First-principles data

MN15-L predicts that NaLi2MoO4 in I-42m has a net spin moment of 0.12 μB per atom.
r²SCAN-L gives FeNi2Al4 in I4/mmm a net spin moment of 0.18 μB per atom.
r²SCAN+D3(BJ) gives Ca$_2$CrO$_3$Br in No. 129 (remark: not the ground state) a net spin moment of 0.43 μB per atom.
GGA-PBEsol predicts that TaNbV2O6 in R3 (spins alternating (0001) planes) has a net spin moment of 0.15 μB per atom.
r²SCAN predicts that Ba2VO3 in C2/m has a net spin moment of 0.00 μB per atom.
HSE gives CrIr7 in Fm-3m (+3% biaxial strain in the (111) plane) a net spin moment of 0.21 μB per atom.
Hartree-Fock predicts that Li$_2$CrBr$_4$ in No. 12 has a net spin moment of 0.00 μB per atom.
r²SCAN+rVV10 predicts that MnPt$_2$PdCo$_2$ in No. 99 has a net spin moment of 1.50 μB per atom.
LDA (VWN) gives MnTi$_2$Se$_4$ in No. 12 (ferromagnetic alignment) a net spin moment of 0.50 μB per atom.
GGA-PBEsol gives MgV$_2$O$_5$ in No. 63 (-1.2% [001] uniaxial strain) a net spin moment of 0.25 μB per atom.
GGA-PBEsol gives HfCo$_5$ in No. 216 a net spin moment of 1.09 μB per atom.
GGA-PBEsol predicts that Co$_2$Cu$_2$Ni in No. 1 has a net spin moment of 0.74 μB per atom.
GGA-PBEsol gives CoRuAg14 in Cmmm a net spin moment of 0.10 μB per atom.
rev-vdW-DF2+SOC gives MnSe in No. 164 (remark: not the ground state) a net spin moment of 1.18 μB per atom.
r²SCAN predicts that Cr$_3$Mg$_4$Al$_4$ in No. 8 (at the lattice parameters of Cr$_3$Al$_4$In$_4$) has a net spin moment of 1.00 μB per atom.
rev-vdW-DF2 predicts that TiMo$_3$S$_2$Se$_4$Te$_2$ in No. 156 has a net spin moment of 0.02 μB per atom.
GGA-PBEsol predicts that Co4AgNi in P-6m2 has a net spin moment of 1.22 μB per atom.
rVV10 predicts that TiNb$_3$S$_4$Se$_4$ in No. 156 (remark: doubtful: two programs disagree under rVV10) has a net spin moment of 0.14 μB per atom.
rVV10 predicts that C$_{30}$H$_{16}$N$_9$ in No. 2 (under 2 GPa pressure) has a net spin moment of 0.00 μB per atom.
GGA-PBEsol predicts that Fe5Ni4Si3 in Imm2 (Imm2 order with 67% unlike pairs) has a net spin moment of 1.01 μB per atom.
r²SCAN gives Hf$_4$CrC$_2$Te in No. 187 a net spin moment of 0.38 μB per atom.
r²SCAN gives LaMnIn$_5$ in No. 123 (-0.5% (100) biaxial strain) a net spin moment of 0.49 μB per atom.
DD-RSH-CAM gives K2PbMnV2O8 in P-3m1 a net spin moment of 0.36 μB per atom.
HSE predicts that LaCoNb$_2$O$_7$Cl in No. 123 has a net spin moment of 0.25 μB per atom.